Calculations on the etch step (*O)3Si(OH) + HF(g) + H2O(g) → (*O)2SiF(OH) + *OH + H2O(g) (HF breaking the Si-O back bond, with H2O as the proton's relay) on amorphous SiO2 with 4.1 OH per nm² (at a site where one Si atom starts bonded to O at 1.60, O at 1.63, O at 1.64, O at 1.64 Å, 1.45 nm² cell) with ωB97M-V//r²SCAN+rVV10 with a CCSD(T) cluster correction (remark: not checked against measurements; one patch of a glass that a learned potential made; one site of one small amorphous model; the surface is metastable, as it has a lower form) yield an E_coads of both molecules before reaction (negative if bound) of -1.17 eV, an E_rxn, isolated reactants to isolated products of 0.09 eV and an energy of reaction from the isolated reactants to the adsorbed products, without desorption of -0.60 eV.
Calculations on H abstraction from adsorbed Hacac, leaving acac* and H*, on the (110) surface of Al/Ru-terminated RuAl (Hacac: acetylacetone (enol), acac: acetylacetonate) with rev-vdW-DF2 yield an O-H separation at the saddle point for the dissociating bond of 1.30 angstrom, a modulus of the imaginary harmonic frequency of the transition structure on a rigid slab of 1183 cm^-1, a total net Bader charge of the adsorbed species in the TS geometry of -1.43 e and a ZPE correction to Ea,fwd of -0.18 eV.
Calculations on a Zn atom (neighbours O at 1.93, 2.02 and 2.02 Å; H at 1.67 Å; nearest metal Zn at 2.70 Å; 1.67 Å from the defect) at an O vacancy holding one H (charge 0; as H on metal; the missing O was bonded to 2 In and 1 Zn; nearest metals Zn at 2.0 Å, In at 2.1 Å, In at 2.6 Å, Zn at 2.8 Å and Zn at 3.0 Å) in In-Zn-O in the amorphous phase (In:Zn at. ratio 1:5) with LAK on r²SCAN geometries (remark: not checked against measurements; a learned potential made the glass; it may ionize in a larger cell; the isotropic part lacks core polarization; this form is never the stable one in HSE06) yield an isotropic part of the ⁶⁷Zn hyperfine interaction of 91.0 MHz, a ⁶⁷Zn hyperfine tensor eigenvalue closest to zero of 86.0 MHz, a principal ⁶⁷Zn hyperfine coupling constant of intermediate magnitude of 87.0 MHz and a principal ⁶⁷Zn hyperfine coupling constant of largest magnitude of 100 MHz.
Calculations on the reaction Co(tmeda)Cl2* → Co(tmeda)Cl* + Cl* on Co(0001) (tmeda: tetramethylethylenediamine) with harmonic transition-state theory on optB88-vdW//rev-vdW-DF2 (remark: the same calculation in rev-vdW-DF2 missed its lab check on barriers; the path may not begin at the reactant's pose; it probably has a faster way to split; no saddle was found on the path; further bonds break past the saddle) yield a log10 of the reaction probability per incident gas molecule at 300 °C of 0.0.